1. gaseous Sn(NHMe)4, name: tetrakis(methylamido)tin: binary-encounter-Bethe (BEB) theory on G0W0 levels//ωB97X-D3(BJ) (remark: not checked against measurements) electron energy at the peak of the ionization cross section 72 eV
2. gaseous AsCl2(NiPr2), name: dichloro(diisopropylamino)arsine: binary-encounter-Bethe (BEB) theory on Hartree-Fock orbitals with an ωB97M-V threshold (remark: not checked against measurements) electron energy at the peak of the ionization cross section 74 eV
3. gaseous CClBr, name: bromochloromethylene: binary-encounter-Bethe (BEB) theory on G0W0 levels//ωB97X-D3(BJ) (remark: not checked against measurements) electron energy at the peak of the ionization cross section 67 eV
4. gaseous Si(OMe)3(OAc), name: (acetato)trimethoxysilane: binary-encounter-Bethe (BEB) theory on G0W0 levels//ωB97X-D3(BJ) (remark: not checked against measurements) electron energy at the peak of the ionization cross section 84 eV
5. gaseous AlHEt2, name: diethylhydridoaluminium: binary-encounter-Bethe (BEB) theory on G0W0 levels//ωB97X-D3(BJ) (remark: not checked against measurements) electron energy at the peak of the ionization cross section 67 eV
6. gaseous GeCl2(NH3), name: amminedichlorogermanium: binary-encounter-Bethe (BEB) theory on G0W0 levels//ωB97X-D3(BJ) (remark: not checked against measurements) electron energy at the peak of the ionization cross section 64 eV
7. gaseous Si(nPr)Cl3, name: trichloro(propyl)silane: binary-encounter-Bethe (BEB) theory on G0W0 levels//ωB97X-D3(BJ) (remark: not checked against measurements) electron energy at the peak of the ionization cross section 70 eV
8. gaseous GaMe2(OEt), name: ethoxodimethylgallium: binary-encounter-Bethe (BEB) theory on G0W0 levels//ωB97X-D3(BJ) (remark: not checked against measurements) electron energy at the peak of the ionization cross section 77 eV
9. gaseous AsH2(hmds), name: (bis(trimethylsilyl)amino)arsine: binary-encounter-Bethe (BEB) theory on G0W0 levels//ωB97X-D3(BJ) (remark: not checked against measurements) electron energy at the peak of the ionization cross section 67 eV
10. gaseous AlH3(SMe2), name: (dimethyl sulfide)trihydridoaluminium: binary-encounter-Bethe (BEB) theory on G0W0 levels//ωB97X-D3(BJ) (remark: not checked against measurements) electron energy at the peak of the ionization cross section 63 eV
11. gaseous PCl2(SH), name: dichloro(sulfanyl)phosphine: binary-encounter-Bethe (BEB) theory on G0W0 levels//ωB97X-D3(BJ) (remark: not checked against measurements) electron energy at the peak of the ionization cross section 64 eV
12. gaseous BF3(OH2), name: aquatrifluoroboron: binary-encounter-Bethe (BEB) theory on G0W0 levels//ωB97X-D3(BJ) (remark: not checked against measurements) electron energy at the peak of the ionization cross section 112 eV
13. gaseous SiH2(vinyl), name: dihydrido(vinyl)silicon: binary-encounter-Bethe (BEB) theory on G0W0 levels//ωB97X-D3(BJ) (remark: not checked against measurements) electron energy at the peak of the ionization cross section 64 eV
14. gaseous GaBr3(py), name: tribromo(pyridine)gallium: binary-encounter-Bethe (BEB) theory on G0W0 levels//ωB97X-D3(BJ) (remark: not checked against measurements) electron energy at the peak of the ionization cross section 68 eV
15. gaseous SiMe3(NEt2), name: (diethylamino)trimethylsilane: binary-encounter-Bethe (BEB) theory on G0W0 levels//ωB97X-D3(BJ) (remark: not checked against measurements) electron energy at the peak of the ionization cross section 71 eV
16. gaseous GaCl(NEtMe), name: chloro(ethylmethylamido)gallium: binary-encounter-Bethe (BEB) theory on G0W0 levels//ωB97X-D3(BJ) (remark: not checked against measurements) electron energy at the peak of the ionization cross section 72 eV
17. gaseous Si(nPr)F2, name: difluoro(propyl)silicon: binary-encounter-Bethe (BEB) theory on G0W0 levels//ωB97X-D3(BJ) (remark: not checked against measurements) electron energy at the peak of the ionization cross section 83 eV
18. gaseous ICl2, name: iodine dichloride: binary-encounter-Bethe (BEB) theory on G0W0 levels//ωB97X-D3(BJ) (remark: not checked against measurements) electron energy at the peak of the ionization cross section 63 eV
19. gaseous B(NH2)2, name: diamidoboron: binary-encounter-Bethe (BEB) theory on G0W0 levels//ωB97X-D3(BJ) (remark: not checked against measurements) electron energy at the peak of the ionization cross section 73 eV
20. gaseous GeMe(NMe2), name: (dimethylamido)(methyl)germanium: binary-encounter-Bethe (BEB) theory on G0W0 levels//ωB97X-D3(BJ) (remark: not checked against measurements) electron energy at the peak of the ionization cross section 67 eV
21. gaseous BH(tBu)2, name: bis(tert-butyl)borane: binary-encounter-Bethe (BEB) theory on G0W0 levels//ωB97X-D3(BJ) (remark: not checked against measurements) electron energy at the peak of the ionization cross section 72 eV
22. gaseous Si2Me6, name: hexamethyldisilane: binary-encounter-Bethe (BEB) theory on G0W0 levels//ωB97X-D3(BJ) (remark: not checked against measurements) electron energy at the peak of the ionization cross section 67 eV
23. gaseous ZnCl(OEt), name: chloro(ethoxo)zinc: binary-encounter-Bethe (BEB) theory on G0W0 levels//ωB97X-D3(BJ) (remark: not checked against measurements) electron energy at the peak of the ionization cross section 82 eV